First-principles data

With HSE06 hybrid DFT, we obtain for neutral Cu at an interstitial site in Mg$_2$STe (space group R3m) (64-atom cell, from the pure elements) (remark: doubtful: it includes the strain energy of another functional's geometry) a defect formation enthalpy ΔH$_f$ of 1.99 eV.
Calculations on the (100) face of CaPdBN (space group P4/nmm) (5.6 Å film) with r2SCAN meta-GGA (remark: doubtful) yield an electron work function of 3.34 eV.
Calculations on a substitutional Ag impurity at the Nb site in C15 NbCr$_2$ (space group Fd-3m) (1 in 8) with TPSS yield an electronic DOS in a window of about ±0.4 eV centered on the Fermi energy of 0.946 states/eV per atom.
Calculations on the (0001) surface of Au (space group R-3m) (7.1 Å film) with HSE06 hybrid DFT (remark: doubtful) yield an electron work function of 5.25 eV. Measurements on Au (Fm-3m) find a work function of 5.1 eV (photoelectric).